Simulation summary

At the r2SCAN+rVV10 level, the band of the O-H stretch of hydrogen-bonded OH bonded to two Sn (6 modes per cell) on hydroxylated rutile SnO2(110), with 4.7 terminal OH and 4.7 bridging OH per nm² (1.3 nm² cell) (remark: not checked against measurements) shows an IR band intensity per simulation cell (electric field along the surface normal) of 250 km/mol. At the r2SCAN+rVV10 level, a free-standing (001) film of 6 cation layers cut from tetragonal (P42/nmc) Hf0.5Zr0.5O2 (indexed on a 3.6 × 3.6 × 5.2 Å cell, Hf and Zr in alternate planes, with 2 H2O taken up on each face per 26 Å² cell) (remark: not checked against measurements; it may have no barrier to the lower form; only metastable) shows a (d_1,2 − d_bulk)/d_bulk for cation planes numbered from the surface (mean over both sides of the slab) of 2.8 %, a (d_2,3 − d_bulk)/d_bulk for cation planes numbered from the surface (mean over both sides of the slab) of 1.9 % and a (d_3,4 − d_bulk)/d_bulk for cation planes numbered from the surface (mean over both sides of the slab) of 0.2 %. At the ωB97X-D3(BJ) level, gaseous CoH (name: cobalt monohydride) shows a zero point energy (ZPE) of 0.109 eV and a vibrational constant ωe of 1759 1/cm. According to LAK on r2SCAN geometries, an O atom (bonded to 2 Ga and 2 Zn; to 2 Ga and 1 Zn without the defect; 3.03 Å from the defect) at interstitial H (charge -1; as H on metal; nearest metals Zn at 1.6 Å, Zn at 1.9 Å, Zn at 2.6 Å, Zn at 2.8 Å and Zn at 2.9 Å) in amorphous oxide with a metal composition of In:Ga:Zn = 1:1:4 (remark: such values missed their lab check; a learned potential made the glass; usually not the lowest form at this charge; includes a lasting rearrangement of the glass) has a NQCC C_Q for ¹⁷O of 5.37 MHz. At the r2SCAN level, the B-C pair (BSi–CSi) in α-quartz SiO₂ (P3₂21) (charge 0, C1 symmetry, local vibrational mode: the 2nd highest of 6) shows a fractional contribution of the defect's boron atom to the kinetic energy of the mode of 0.54, a fractional contribution to the mode's kinetic energy from the larger contributor of 2 oxygen atoms 1.36 Å from the defect's boron of 0.20, a mode kinetic energy fraction on O at 1.36 Å from the defect B atom (lower value of 2 such neighbors) of 0.14 and an angle of the mode eigenvector to the crystallographic c axis at the defect's boron atom of 60 degrees. According to harmonic transition-state theory on rev-vdW-DF2, HCHO* → HCO* + H* on the Al-terminated Al₃Ta(110) surface (remark: this method missed its lab check on barriers) has a log10 of the forward rate constant in s⁻¹ at 200 °C of 4.1, a log10 of the forward rate constant in s⁻¹ at 300 °C of 5.8, a log10 of the forward rate constant in s⁻¹ at 400 °C of 6.9 and a reactive sticking coefficient at 300 °C (log10) of 0.0. At the HSE06 (relaxed in HSE06) level, fluorine substituting for oxygen in amorphous gallium zinc oxide with Ga:Zn = 2:1 (at an O site originally bonded to Ga at 1.83 Å, Ga at 1.94 Å, Zn at 2.09 Å) (remark: a learned potential made the glass; not checked against measurements; one site in one model) shows an energy change on filling the oxygen vacancy from ½F₂ (charge 0 before and +1 after, Fermi level at the conduction band edge, negative if favourable) of -3.94 eV and an energy change on filling the oxygen vacancy from ½F₂ (charge +2 before and +1 after, Fermi level at the conduction band edge, negative if favourable) of -5.37 eV. According to r2SCAN+rVV10, one In atom on an ideal, vacancy-free hexagonal bilayer SiO₂ film (free-standing) (at the transition state for passing through) has a distance from the sheet's mid-plane of 1.43 Å, a QTAIM charge of In of 0.15 e, a Hirshfeld spin moment of In of 0.61 μB, a net spin moment of 1 μB, a r_min(In–O) of 2.78 Å and a r_min(In–Si) of 3.10 Å. At the r2SCAN on r2SCAN+rVV10 geometries level, a surface Ta atom (bonded to 5 N, and to O and N of the adsorbate; 0.2 Å below the adsorbate-free surface's top heavy atom) beside intact adsorbed N2O on distorted form of the adsorbate-free c-TaN(100) surface (coverage 0.65 per nm²) (remark: the thin slab distorts; the surface is metastable, as it has a lower form; at best metastable, as a reacted form is lower) shows a Bader effective charge of tantalum in the ground state of 2.33 e and a Bader charge on Ta in the core-hole state, including the charge of the hole of 1.88 e. According to PBEsol, tetragonal (P42/nmc) ZrO₂ doped with Ge on 3.12% of the cation sites, plus uncompensated vacancies on 3.12% of the O sites (stress-free, one quasi-random Zr31GeO62 cell) (remark: not checked against measurements) has a short lattice constant of the pseudocubic cell of 5.070 Å, an intermediate pseudocubic lattice parameter of 5.070 Å and a largest pseudocubic lattice parameter of 5.168 Å. At the transition-state theory on ωB97M-V//r2SCAN+rVV10 level, the reaction O-H* + Ta(NMe2)5 → O-Ta(NMe2)4* + HNMe2 (Ta(NMe2)5 = pentakis(dimethylamido)tantalum) on amorphous HfO₂ surface bearing 6.7 OH groups per nm² (1.19 nm² cell, gas at 10 Pa) (remark: r2SCAN+rVV10 missed its lab check on sticking probabilities; a lower, reacted state exists; an upper limit; no saddle was found; one patch of a glass that a learned potential made) shows a log10 of the reaction probability per surface collision at 250 °C of 0.0. According to r2SCAN+rVV10, an I atom (bonded to Si, and to Al of the surface) of intact adsorbed SiH2I2 on bare α-Al2O3(0001) (coverage 0.73 per nm²) (remark: at best metastable, as a reacted form is lower) has a d_I-Si of 2.62 Å, an I–Al bond length to the surface of 2.90 Å and a z − z(top heavy atom of the adsorbate-free surface) of 2.8 Å. According to dielectric-dependent range-separated hybrid r2SCAN, substitutional Re on the W site in freestanding WSi₂N₄ monolayer has a most stable charge state for EF at midgap of 1 e, an upper end of the range of stable charges of 1 e and a lowest stable charge state of -1 e. According to transition-state theory on optB88-vdW//r2SCAN+rVV10, the reaction MoCl5 → MoCl4* + Cl* at a full inhibitor layer of pyrrole (bound by pyrrole → C4H4N* + ½ H2; 4.6 per nm²), less one molecule per cell, on bare Mo(110) (1.54 nm² cell, gas at 10 Pa) (remark: not checked against measurements; other bonds change too; the inhibitors move aside, over an unknown barrier; the product can fall back, so it assumes a further step that takes 1 s; with estimated vibrations) has a log₁₀ of the net reaction rate per surface site (s⁻¹) at 250 °C, side reactions ignored of 1.0, a log₁₀ of the net reaction rate per surface site (s⁻¹) at 400 °C, side reactions ignored of 0.8 and a log₁₀ of the net reaction rate per surface site (s⁻¹) at 550 °C, side reactions ignored of 0.6. At the r2SCAN level, an O atom (bonded to 3 Ga; 3.27 Å from the defect) at an O vacancy holding two H (charge +2; as one H on metal and a hydroxyl; the missing O was bonded to 4 Ga; nearest metals Ga at 1.8 Å, Ga at 2.0 Å, Ga at 2.2 Å, Ga at 2.2 Å and Ga at 3.3 Å) in amorphous In-Ga-O with In:Ga = 1:2 (remark: such values missed their lab check; a learned potential made the glass) shows a NQCC C_Q for ¹⁷O of 4.67 MHz and a quadrupole asymmetry parameter η of 0.45. At the rev-vdW-DF2 level, scission of CH₃N(CH₂)CCHN(CH₂)CH₂* into CH₃N(CH)CCHN(CH₂)CH₂* and H* on the (100) face of the δ phase of Ni₂Si terminated by Ni (axes b < a < c) shows a length of the breaking C-H bond in the transition state of 1.77 Å, a modulus of the imaginary harmonic frequency of the transition structure on a rigid slab of 585 1/cm, a net atomic Bader charges summed over the adsorbate in the transition state of -0.67 e and a zero-point energy contribution to the forward activation barrier of -0.14 eV. At the ωB97M-V//ωB97X-D3(BJ) level, the reaction VCl₃(SH)(g) + e⁻ → VCl₂(SH)⁻(g) + Cl(g) (remark: not checked against measurements; unsure, as CCSD(T) disagrees) shows an Eth (thermochemical, 0 K) of 0.18 eV. According to harmonic transition-state theory on RPBE//rev-vdW-DF2, CH₂NH₂* dissociation to CH₂NH* + H* at the (0001) surface of cobalt has a log10 of the forward rate constant in s⁻¹ at 200 °C of 3.9, a log10 of the forward rate constant in s⁻¹ at 300 °C of 5.5, a log10 of the forward rate constant in s⁻¹ at 400 °C of 6.7 and a log10 of the reverse rate constant in s⁻¹ at 300 °C, per site at unit coverages of 3.8. According to HSE06 on r2SCAN+rVV10 geometries, substitutional Si_Hf defect at the (010) 180° domain wall of Pca2_1 Hf₀.₅Zr₀.₅O₂ (with the tetragonal pattern kept and the polar layers in register, cations ordered in planes that alternate along c, charge 0, defect at (0, 0, 0) of the non-polar parent's cell, one defect per 53 Å² of wall, wall moving with oxygen staying in its cation tetrahedron) (remark: not checked against measurements) has an energy barrier for moving the defect-free domain wall over the same wall area of 0.145 eV. According to HSE06 on r2SCAN geometries, an O atom (bonded to 2 In and 1 Zn at 1.95 to 2.09 Å) in amorphous oxide with a metal composition of In:Ga:Zn = 5:1:6 (defect-free, quenched sample 4) (remark: such values missed their lab check; a learned potential made the glass) has a NQCC C_Q for ¹⁷O of 4.63 MHz. At the r2SCAN + T-matrix and Boltzmann transport level, Mg incorporated on the B sublattice (MgB) in c-BN (charge -1, no free-carrier scattering, 1e20 defects/cm³, 300 K, relaxation-time approximation) (remark: this method missed its lab check on dopants that give free carriers; the defect's scattering is probably a little low) shows a frequency below which phonons contribute 50% of κL of 6.3 THz and a phonon MFP Λ at κ_cum/κL = 50% of 400 nm. According to r2SCAN, the 11 O atoms (those within 4 Å of the defect) at interstitial H (charge -1; as H on metal; nearest metals Zn at 1.6 Å, In at 2.0 Å, Zn at 2.3 Å, Zn at 2.8 Å and In at 3.3 Å) in amorphous In-Zn-O with In:Zn = 1:2 (remark: not checked against measurements; a learned potential made the glass; usually not the lowest form at this charge; without the cell's charged background, about 0.2 eV higher per unit of positive charge) has an average O 1s XPS binding-energy shift (initial-state approximation, referenced to the same atoms without the defect) of -0.14 eV. At the rev-vdW-DF2 level, subsurface interstitial C under the Si-terminated IrSi(011) surface (axes b < a < c, 1.3 C atoms/nm², most stable site up to 2.15 Å deep) (remark: a whole plane shifted sideways, so it may depend on the slab's size) shows a ν_min(C) (lowest of 3 modes, fixed host) of 363 1/cm, a C vibrational frequency (second highest of three modes, frozen lattice) of 517 1/cm and a C vibrational frequency (highest of three modes, frozen lattice) of 804 1/cm. At the r2SCAN+rVV10 level, the reaction Si-N + HBr → Si-Br + H-N of one molecule with one Si-N bond in non-crystalline SiCN hydrogenated to 39 at.% H (cell formula Si₃₆N₂₂C₂₈H₅₄) (at one 1.77 Å bond picked as typical, with the attacked Si bonded to 1 N and 3 C, and the leaving N to 3 Si at angles of 113° and 119° to the bond, before the molecule comes) (remark: the glass is a bond-switching model) shows a net charge on the attacked Si by Bader partitioning of 2.87 e and an AIM charge on the departing nitrogen atom of -2.33 e.